Substitutional Ba on the Hf site next to Cu at an interstitial site (Ba_Hf–Cuᵢ) in monoclinic hafnium oxide (No. 14) (charge 0, spin 1/2, about C1 symmetry, nucleus: O with 1 Cu at 1.90 Å, 2 Hf at 2.02 to 2.13 Å and 1 Ba at 2.46 Å, 1.9 Å from the atom with the most spin) was studied in PBEsol on HSE06 geometries, where its Fermi contact hyperfine coupling a_iso of ¹⁷O equals -34.1 MHz, its electron–nuclear dipolar coupling constant T for ¹⁷O (A∥ = A_iso + 2T) equals -17.6 MHz, its C_Q(¹⁷O) equals -4.66 MHz and its spin-up minus spin-down electron count in the atom's Voronoi cell equals 0.107 electrons.